Simulation summary

formula  space group  system  method  remark  ionization potential (IP) [eV]
BaGeTeO6 (2-1-12)  P312, #149  -  r2SCAN+rVV10  -  6.58
Ga2BiAs (112)  P-4m2, #115  -  r2SCAN+rVV10  -  4.48
MgBe2N2  P-3m1  (10-11) surface  r2SCAN  -  4.10
K3Cu3P2 (0001)  R-3m, #166  -  r2SCAN+rVV10  -  2.02
LaB2O4Cl (001)  P-1, #2  -  r2SCAN+rVV10  -  8.27
ZrSi2O6 (110)  C2/c, #15  -  r2SCAN  -  7.16
BiSb7Te12 (001)  C2/m, #12  -  r2SCAN+rVV10  -  5.19
Dy2MgTiO6  P21/c  (111) surface  PBEsol  4f levels left out  6.41
La2Zr2O7 (021)  C2/m, #12  -  r2SCAN  -  6.24
cubic AlF3 (210)  -  -  r2SCAN  -  9.95
PbBiVO5 (11-1)  C2/m, #12  -  r2SCAN  -  5.26
Cu2MgSiSe4  I-42m  (001) surface  r2SCAN  -  4.98